r2SCAN shifted to the HSE06 gap gives Fr2KAl3F12 (space group No. 166) a photon energy at which the direct absorption coefficient reaches 1 μm⁻¹ of 9.19 eV, a calculated absorption threshold measured from the band-gap energy of 0.21 eV, a photon energy at which the direct absorption coefficient reaches 10 μm⁻¹ of 10.17 eV, a direct absorption coefficient at 589 nm of 0.00 per μm and a maximum theoretical PV efficiency for a 0.5-micrometer-thick absorber (direct absorption only) of 0.0 %.